At the optB88-vdW//rev-vdW-DF2 level, the reaction Ru(PhEt)(chd)* → Ru(cyclo[C(CHCH3)CHCHCHCHCH])(chd)* + H* on Ru(0001) precovered with 5.0 O per nm² (1.59 nm² cell, PhEt: ethylbenzene, chd: 1,3-cyclohexadiene) (remark: the same calculation in rev-vdW-DF2 missed its lab check on clean surfaces' barriers; any barrier to entering the layer is left out) shows an apparent activation energy relative to the gas-phase reactant of -1.28 eV.
At the r2SCAN+rVV10 level, a cluster of 5 Zn atoms on the clean Ti termination of TiN(111) (most stable structure located, not reacted with the substrate) (remark: this method missed its lab check; a larger cell may hold a lower, longer shape; the slab's magnetism may be an artefact) shows a binding energy per atom relative to isolated adatoms (positive = bound) of 0.23 eV, a dissociation energy for loss of one atom as an isolated adatom of 0.39 eV, an E/atom above the bulk metal of -0.45 eV, a per-atom atomisation energy of the adsorbed cluster into gas-phase atoms, leaving the clean slab of 2.14 eV and an E_frag (3 + 2 atoms, fragments adsorbed) of 0.59 eV.
According to binary-encounter-Bethe (BEB) theory on Hartree-Fock orbitals with an ωB97M-V threshold, gaseous GeFI2 (name: fluorodiiodogermyl radical) (remark: not checked against measurements) has a ⟨σ_ion v⟩ for Maxwellian electrons at kT_e = 2 eV of 5.8e-16 m³/s, a ⟨σ_ion v⟩ for Maxwellian electrons at kT_e = 3 eV of 4.3e-15 m³/s, a ⟨σ_ion v⟩ for Maxwellian electrons at kT_e = 5 eV of 2.5e-14 m³/s and a ⟨σ_ion v⟩ for Maxwellian electrons at kT_e = 10 eV of 1.1e-13 m³/s.
At the r2SCAN level, an O atom (bonded to 3 In; 2.86 Å from the defect) at an O vacancy holding one H (charge +1; as H on metal; the missing O was bonded to 4 In; nearest metals In at 2.2 Å, In at 2.2 Å, In at 2.5 Å, In at 3.1 Å and Zn at 3.4 Å) in amorphous InGaZnO_x (In/Ga/Zn molar ratio 10/1/1) (remark: such values missed their lab check; a learned potential made the glass) shows an oxygen-17 quadrupolar coupling C_Q of 4.95 MHz and an EFG asymmetry parameter η of 0.67.
According to RPBE on rescaled rev-vdW-DF2 geometries, the NiSi(111) slab with one As atom substituted at the Ni site 0.5 Å below its Ni/Si-terminated surface (shortest axis b, longest axis c, arsenic relaxes out of the lattice site) (remark: the same calculation in rev-vdW-DF2 missed its lab check on pure metals; reference state: metastable, as a structure with a displaced host atom lies over 1 eV lower) has a segregation energy relative to the equivalent site 4.0 Å below the surface (negative if this site is favored) of -2.50 eV.
According to harmonic transition-state theory on rev-vdW-DF2, H abstraction from adsorbed SiH2OC(CH3)(CHC(CH3)(O)), giving SiHOC(CH3)(CHC(CH3)(O))* + H*, on Ir(211) (remark: this method missed its lab check on barriers; the saddle is mainly another motion than the bond's breaking) has a lg(k_rev/s⁻¹) at 300 °C, site-normalised, unit coverages of -0.6.
According to DD-RSH-CAM, N in an interstitial position in rhombohedral YOF (remark: the guest may have taken a host atom's site) has a d_min(N–Y), q = -3 of 2.18 Å.
According to RPBE//rev-vdW-DF2, the elementary step MoOF3* + * → MoOF2* + F* on Mo(321) (remark: this method puts whole depositions too far uphill) has a reaction energy with each species adsorbed separately of -0.96 eV.
At the PBEsol on rescaled r2SCAN geometries level, a free-standing 0.42 nm diameter [111] nanowire of Mo3Al (space group Pm-3n) (8 atoms per repeat, as Al2Mo6) (remark: partly reconstructed from the ideal cut; functionals differ widely on its moments; its moments gain little, and may vanish with more k-points) shows a highest atom-resolved magnetic moment of 0.10 μB, a lowest signed atom-resolved magnetic moment (positive along the largest moment) of -0.03 μB and a net magnetic moment per 8-atom cell (sum of atomic moments) of 0.05 μB.
According to r2SCAN+rVV10//rev-vdW-DF2, atomic Br adsorbed on Si/Ti-terminated C54-TiSi2(131) (axes a < b < c) (remark: the same calculation in rev-vdW-DF2 missed its lab check) has a surface binding energy of the adsorbate, Eb (negative if bound) of -3.86 eV and an E_form using HBr gas and H2 gas as references of -2.17 eV.
At the harmonic transition-state theory on RPBE//rev-vdW-DF2 level, the reaction Al(CH3CH(CH2)CH3)3Cl* + RuCl3* → Al(CH3CH(CH2)CH3)2Cl* + Ru(CH3CH(CH2)CH3)Cl3* on Al-terminated RuAl(100) (remark: a bond is so stretched that an adsorbate may be little more than its pieces; the barrier may be far too high, as the path may not begin at the reactant's lowest pose; only an estimate, as no saddle converged) shows a 200 °C forward rate constant per site at unit coverages, log10(k/s⁻¹) of -3.4, a 300 °C forward rate constant per site at unit coverages, log10(k/s⁻¹) of -0.8 and a 400 °C forward rate constant per site at unit coverages, log10(k/s⁻¹) of 1.1.
At the ωB97M-V//ωB97X-D3(BJ) level, the gas-phase dissociation Ge(OEt)3⁺ → Ge(OEt)2 + OEt⁺ (rearranged) (remark: not checked against measurements) shows an energy change on dissociation at 0 K of 0.90 eV.
According to r2SCAN on HSE06 geometries, O substituting for C complexed with As substituting for Si in 4H-SiC (4H polytype, charge +2, spin 1/2, on the hexagonal site of C and the quasi-cubic site of Si, about Cs symmetry, nucleus: Si with 4 C at 1.86 to 1.89 Å, 2.97 Å from the atom with the most spin, mean of 2 alike) (remark: the isotropic part lacks core polarization) has a ²⁹Si isotropic hyperfine coupling constant of -31.2 MHz and a ²⁹Si anisotropic HFCC A_aniso (A∥ = A_iso + 2A_aniso) of -3.37 MHz.
According to RPBE on r2SCAN+rVV10 geometries, one V adatom on free-standing monolayer 1H-MoS2 with a 21.8° pentagon-heptagon tilt boundary containing Mo-Mo bonds (remark: not checked against measurements; leaving the opening costs more) has an energy barrier for passing through the monolayer from the landing site of 0.57 eV.
At the r2SCAN+rVV10 on rescaled rev-vdW-DF2 geometries level, the CoSi2(111) slab with one Ti atom substituted at the Co site 3.8 Å below its Si-terminated surface (remark: the same calculation in rev-vdW-DF2 missed its lab check on pure metals; the thin clean slab is slightly more stable with its upper planes slid; metastable, as the impurity lies lower away from the site) shows an E_sub (Ti from Ti(s), Co to FM Co(s)) of 1.51 eV.
At the DLPNO-CCSD(T)/CBS//B3LYP-D4 plus ωB97M-V/SMD solvation level, Si–O scission in Si(OH)3-OH by HF(aq) (no further explicit waters, etchant at 1 mol/L, associative path) (remark: this method missed its lab check; in ωB97M-V/SMD it lies below a neighboring minimum, so is no barrier from that side) shows a Gibbs free energy of TS2 (Si–O bond cleavage) relative to the separated reactants at 25 °C of 6.3 kJ mol⁻¹.